DFT results

* SiCl4 on an initially clean (100) surface of ZrN, coverage 0.73 per nm², intact: r2SCAN+rVV10 (remark: partly dissociated, with a bond stretched by over 18%; at best metastable, as a reacted form is lower in r2SCAN+rVV10) adsorption-induced deformation energy of the surface 0.56 eV, ΔE_def of the adsorbate 5.65 eV, interaction energy of the deformed adsorbate and surface -9.74 eV, adsorption energy contribution from nonlocal vdW correlation -0.49 eV, ΔE_ZPE on adsorption -0.04 eV, ω_max of the adsorbate (harmonic) 505 cm^-1